{"formula": "Sc17CO6N10", "sg": "C2/m", "xc": "DFT (r2SCAN)", "light transmittance τv of a layer of thickness 200 nm under daylight illumination [%]": 20, "R at 555 nm [%]": 6}
{"formula": "Mg2HfZr3N6", "sg": "P63/mmc", "xc": "DFT (r2SCAN)", "light transmittance τv of a layer of thickness 200 nm under daylight illumination [%]": 0.00, "−ε′/ε″ (555 nm)": 0.18, "R at 555 nm [%]": 45, "difference in %R between polarizations (λ = 555 nm) [points]": 29}
{"formula": "Rb8HfS4", "sg": "F-43m", "xc": "r2SCAN+rVV10", "light transmittance τv of a layer of thickness 200 nm under daylight illumination [%]": 9, "−ε′/ε″ (555 nm)": 0.00, "R at 555 nm [%]": 8, "difference in %R between polarizations (λ = 555 nm) [points]": 0}
{"formula": "Sr21La6O26", "sg": "Fm-3m", "xc": "DFT (r2SCAN)", "light transmittance τv of a layer of thickness 200 nm under daylight illumination [%]": 21, "−ε′/ε″ (555 nm)": 0.00, "R at 555 nm [%]": 4, "difference in %R between polarizations (λ = 555 nm) [points]": 0}